Calculated properties

ordered Sn0.125Si0.375Ge0.5 in P3m1 / DFT-PBEsol / volume: 23.0 Å³/atom